## bixbyite indium(III) oxide, O(i) center, charge 0, atom: In with 7 O at 2.16 to 2.24 Å, 2.2 Å from the defect
DFT (r2SCAN) results
Bader charge of In (ground state): 1.98 e
change in the Bader charge of In (from the perfect crystal): 0.05 e

## amorphous InGaZnO4 bearing 6.9 OH groups per square nanometer, surface In atom (bonded to 4 O, and to C of the adsorbate; 1.4 Å below the adsorbate-free surface's top heavy atom) beside reacted CO (turned into CHO2 (with OH from the slab, on In and Zn)), adsorbed at an areal density of 0.86/nm²
r²SCAN on r²SCAN+rVV10 geometries results
remark: one small patch, and a learned potential made the glass; the surface is metastable, as it has a lower form; other products may be lower
Bader charge of In (ground state): 1.79 e
Bader charge of In (with the core hole, counting its charge): 2.19 e